Calculated properties

tetragonal PbTiO3, interstitial N | r2SCAN (remark: the spin is unsure; a lower state may be missing) | number of unpaired electrons per defect of charge +3: 0.0 | number of unpaired electrons per defect of charge +1: 0.0 | number of unpaired electrons per defect of charge 0: 1 | number of unpaired electrons per defect of charge -1: 0.0 | number of unpaired electrons per defect of charge -3: 0.0
In3AlAs4 (P-43m), P on In's site, an ordered alloy | r²SCAN+rVV10 | number of unpaired electrons per defect of charge +2: 0.0 | number of unpaired electrons per defect of charge +1: 1 | number of unpaired electrons per defect of charge 0: 0.0 | P local moment for q = +1 (PAW sphere): 0.10 μB
4H-SiC, Pb at the C position, substitutional site 2b, coordination number 4 with Si ligands, mean bond length at the site 1.88 Å | r2SCAN (remark: the spin is unsure) | number of unpaired electrons per defect of charge +1: 1 | number of unpaired electrons per defect of charge 0: 0.0 | Pb local moment for q = +1 (PAW sphere): 0.22 μB
rutile TiO2 (P42/mnm), interstitial Ta | r2SCAN (remark: the spin is unsure; a lower state may be missing; the guest may have taken a host atom's site) | number of unpaired electrons per defect of charge +5: 0.0
rutile SnO2, Mg at the Sn position | r2SCAN (remark: the spin is unsure) | number of unpaired electrons per defect of charge +1: 1 | number of unpaired electrons per defect of charge 0: 0.0 | number of unpaired electrons per defect of charge -1: 1 | number of unpaired electrons per defect of charge -2: 0.0
cubic C (Fd-3m, no. 227), Re substitutional | r2SCAN (remark: the spin is unsure) | number of unpaired electrons per defect of charge +1: 2 | number of unpaired electrons per defect of charge 0: 1 | number of unpaired electrons per defect of charge -1: 0.0 | Re local moment for q = +1 (PAW sphere): 1.70 μB | Re local moment for q = 0 (PAW sphere): 0.86 μB
CuAu-ordered GaAlAs2, interstitial Cu, chemically ordered alloy | r2SCAN (remark: the spin is unsure; a lower state may be missing) | number of unpaired electrons per defect of charge +1: 0.0 | number of unpaired electrons per defect of charge 0: 1 | Cu local moment for q = 0 (PAW sphere): 0.10 μB
rhombohedral ZnInGaO4 (R3m, no. 160), Pt at the In position | r2SCAN (remark: the spin is unsure) | number of unpaired electrons per defect of charge +1: 0.0 | number of unpaired electrons per defect of charge 0: 1
tetragonal BaTiO3, W at the Ti position | r2SCAN (remark: the perfect host is probably unstable at 0 K; the spin is unsure) | number of unpaired electrons per defect of charge +2: 0.0 | number of unpaired electrons per defect of charge +1: 1
rhombohedral Sb2Te3 (R-3m), B on Te's site, on the 6c site with 3 Sb neighbours at a mean 3.00 Å | r²SCAN+rVV10 | number of unpaired electrons per defect of charge -2: 1 | number of unpaired electrons per defect of charge -3: 0.0
monoclinic ZrO2 (P21/c, no. 14), Co at the Zr position | r2SCAN | number of unpaired electrons per defect of charge +3: 0.0 | number of unpaired electrons per defect of charge +2: 1 | number of unpaired electrons per defect of charge +1: 2 | number of unpaired electrons per defect of charge -1: 4 | number of unpaired electrons per defect of charge -2: 3 | number of unpaired electrons per defect of charge -3: 2
tetragonal GeSi3 (P-4m2, no. 115), K at the Ge position, chemically ordered alloy | r2SCAN (remark: the spin is unsure) | number of unpaired electrons per defect of charge 0: 1 | K local moment for q = 0 (PAW sphere): 0.02 μB
2H-MoSe2, In at the Mo position | r²SCAN+rVV10 (remark: the spin is unsure) | number of unpaired electrons per defect of charge +1: 0.0 | number of unpaired electrons per defect of charge -2: 1 | In local moment for q = -2 (PAW sphere): 0.00 μB
zinc-blende InAs (F-43m), Re on In's site | r²SCAN+rVV10 (remark: the spin is unsure) | number of unpaired electrons per defect of charge +2: 2 | number of unpaired electrons per defect of charge +1: 1 | number of unpaired electrons per defect of charge 0: 0.0 | Re local moment for q = +2 (PAW sphere): 1.34 μB | Re local moment for q = +1 (PAW sphere): 0.69 μB
2H-WS2 (P63/mmc, no. 194), interstitial Si | r²SCAN+rVV10 (remark: the spin is unsure; a lower state may be missing) | number of unpaired electrons per defect of charge +2: 0.0 | number of unpaired electrons per defect of charge +1: 1 | number of unpaired electrons per defect of charge 0: 0.0 | number of unpaired electrons per defect of charge -2: 0.0
orthorhombic PbZrO3 (Pbam, no. 55), Mg at the Pb position, Wyckoff site 4g, coordinated by 4 O atoms, average bond length 2.50 Å | r2SCAN | number of unpaired electrons per defect of charge +1: 1 | number of unpaired electrons per defect of charge 0: 0.0 | number of unpaired electrons per defect of charge -2: 0.0
2H-WSe2 (P63/mmc), N on Se's site | r²SCAN+rVV10 | number of unpaired electrons per defect of charge 0: 1 | number of unpaired electrons per defect of charge -1: 0.0 | N local moment for q = 0 (PAW sphere): 0.15 μB
sinoite (Si2ON2), Cr at the Si position | r2SCAN | number of unpaired electrons per defect of charge +2: 0.0 | number of unpaired electrons per defect of charge +1: 1 | number of unpaired electrons per defect of charge 0: 2 | number of unpaired electrons per defect of charge -1: 3 | number of unpaired electrons per defect of charge -2: 4 | number of unpaired electrons per defect of charge -3: 3
alpha-Ga2O3, Ag at the Ga position | r2SCAN (remark: the spin is unsure) | number of unpaired electrons per defect of charge +2: 0.0 | number of unpaired electrons per defect of charge +1: 1 | number of unpaired electrons per defect of charge 0: 2 | number of unpaired electrons per defect of charge -1: 1 | number of unpaired electrons per defect of charge -2: 0.0 | Ag local moment for q = +1 (PAW sphere): 0.32 μB
B-Nb2O5, interstitial Mo | r2SCAN (remark: the spin is unsure; a lower state may be missing; the guest may have taken a host atom's site) | number of unpaired electrons per defect of charge +5: 1 | Mo local moment for q = +5 (PAW sphere): 0.78 μB
cubic MgO (Fm-3m, no. 225), interstitial Mn | r2SCAN (remark: a lower state may be missing) | number of unpaired electrons per defect of charge +3: 4 | number of unpaired electrons per defect of charge +1: 4 | number of unpaired electrons per defect of charge 0: 3 | Mn local moment for q = +3 (PAW sphere): 3.53 μB | Mn local moment for q = +1 (PAW sphere): 3.43 μB | Mn local moment for q = 0 (PAW sphere): 2.77 μB
monoclinic InAl7N8 (Cm, no. 8), interstitial C, chemically ordered alloy | r2SCAN (remark: the spin is unsure; a lower state may be missing) | number of unpaired electrons per defect of charge +4: 0.0 | number of unpaired electrons per defect of charge +2: 0.0 | number of unpaired electrons per defect of charge +1: 1 | number of unpaired electrons per defect of charge 0: 2 | number of unpaired electrons per defect of charge -1: 1 | number of unpaired electrons per defect of charge -2: 0.0
zinc-blende BP (F-43m, no. 216), interstitial Co | r2SCAN (remark: a lower state may be missing) | number of unpaired electrons per defect of charge +1: 2 | number of unpaired electrons per defect of charge 0: 1 | number of unpaired electrons per defect of charge -1: 0.0 | Co local moment for q = +1 (PAW sphere): 1.45 μB | Co local moment for q = 0 (PAW sphere): 0.81 μB
zinc-blende GeSi, interstitial As | r2SCAN (remark: the spin is unsure; a lower state may be missing) | number of unpaired electrons per defect of charge +1: 0.0 | number of unpaired electrons per defect of charge 0: 1 | number of unpaired electrons per defect of charge -1: 0.0 | As local moment for q = 0 (PAW sphere): 0.23 μB